* TiSi5O12 [C2]: r2SCAN volume per atom 13.2 Å³ per atom